Calculated properties

[r2SCAN+rVV10] Ni6GaAl5 in Cmmm, #65: density of states within about 0.4 eV of the Fermi level = 0.437 states/eV per atom
[DFT-PBEsol] Ba2In2O5 in P21/c: onset of strong absorption (10 per μm) = 2.993 eV, reflectance at 589 nm = 13.59 %, refractive index at 589 nm = 2.167, extinction coefficient at 589 nm = 0.048, refractive index at 193 nm = 1.921, extinction coefficient at 193 nm = 0.793
[DFT-HSE06] ordered In0.8Al0.1Ga0.1P0.6Sb0.4 in C2, #5: shortest distance from Sb to its first shell of neighbours = 2.636 Å, longest distance from Sb to its first shell of neighbours = 2.773 Å
[AM05] LaCsSeTe in R3m, #160: mean electron mass = 0.55 m_e
[DFT-r2SCAN] U2Ni2In in P4/mbm, +1.6% biaxial strain in the (001) plane: density of states within about 0.2 eV of the Fermi level = 1.844 states/eV per atom, spin polarisation near the Fermi level = 57.10 %, largest spin moment on one atom = 1.740 μB
[DFT-r2SCAN] Zr3Se in Cmcm, on the lattice of Ti3Se: bulk modulus = 260 GPa
[DFT-HSE06] monoclinic dicopper tin trisulfide: calculated smallest direct gap = 0.562 eV
[MACE-MPA-0 (machine-learned potential)] LaCoGe in P4/nmm, #129: energy of formation = -0.61 eV/atom
[HSEsol+SOC] La2InO2 in I4/mmm, #139: calculated band gap = 0.00 eV
[rev-vdW-DF2] CaYCu2Sn2 in P-3m1: density of states within about 0.2 eV of the Fermi level = 0.475 states/eV per atom
[DFT-PBEsol] Hf4TaN4 in I4/m, #87: elastic constant C33 = 525.5 GPa, elastic constant C44 = 125.3 GPa, Poisson's ratio (Hill average) = 0.253, longitudinal speed of sound in a polycrystal = 5.746 km/s, transverse speed of sound in a polycrystal = 3.303 km/s, elastic Debye temperature = 473.1 K
[PET-OMat-S (machine-learned potential)] ZrW2MoSi4 in C2/m, #12: volume = 15.7 Å³/atom
[DFT-HSE06] B6As5Sb in Pm, #6, (100) plane strained biaxially by -3%, remaining dimensions unchanged: mean distance to the nearest neighbour = 2.027 Å, shortest distance from As to its first shell of neighbours = 2.004 Å, longest distance from As to its first shell of neighbours = 2.094 Å
[PET-OMat-S (machine-learned potential)] LaNiGeN in P4/nmm, #129: lowest optical phonon at the zone centre (negative if imaginary) = 93.46 cm⁻¹
[PET-OMAD-S (machine-learned potential)] NbW3SSe7 in P3m1, #156 (remark: doubtful: it includes the strain energy of another functional's geometry): energy of formation = -0.69 eV/atom
[r2SCAN+D3(BJ)] C24H16S2 in P21/c, #14 (remark: doubtful: the cell isn't fully relaxed): mean electron mass = 1.89 m_e